Computed values

1. alpha-cristobalite SiO2 (101) surface carrying 4.9 × 10¹⁴ single silanols/cm², band of the antisymmetric Si-O stretch of O bonded to two Si (one mode per cell) at the reacting site before the step Si-O-H* + HfCl4 → Si-O-HfCl3* + HCl (earlier: SiCl4 binds at O-H and loses Cl as HCl, then H2O replaces the grafted group's Cl with OH, releasing HCl (three times)), 1.6 nm² cell: rev-vdW-DF2 mean length of the stretching bonds 1.618 Å